rubidium monofluorophosphate (Rb₂PO₃F) in Pnma, n-type carriers by HSE06 with spin–orbit coupling -> thermopower at 900 K for a doping level of 1e+18 cm⁻³ -542 uV/K, thermopower at 900 K for a doping level of 1e+19 cm⁻³ -346 uV/K, thermopower at 900 K for a doping level of 1e+20 cm⁻³ -163 uV/K
HgZn3Te4 in Pmn21, at 300 K by r2SCAN+rVV10 -> lattice thermal conductivity κL in the a direction 2.5 W/m·K, b-axis lattice thermal conductivity 2.1 W/m·K, lattice thermal conductivity along [001] 2.7 W/m·K